Simulation summary

According to binary-encounter-Bethe (BEB) theory on Hartree-Fock orbitals with an ωB97M-V threshold, gaseous In(OEt)3 (name: triethoxoindium) (remark: not checked against measurements) has a total electron-impact ionization cross section at 70 eV of 24.2 Å², a total electron-impact ionization cross section at 100 eV of 24.2 Å², a total electron-impact ionization cross section at 200 eV of 20.1 Å², a total electron-impact ionization cross section at 500 eV of 12.2 Å² and a total electron-impact ionization cross section at 1000 eV of 7.53 Å².
At the binary-encounter-Bethe (BEB) theory on Hartree-Fock orbitals with an ωB97M-V threshold level, gaseous SnHI (name: hydridoiodotin) (remark: not checked against measurements) shows a total electron-impact ionization cross section at 70 eV of 10.2 Å², a total electron-impact ionization cross section at 100 eV of 9.11 Å², a total electron-impact ionization cross section at 200 eV of 6.42 Å², a total electron-impact ionization cross section at 500 eV of 3.44 Å² and a total electron-impact ionization cross section at 1000 eV of 2.01 Å².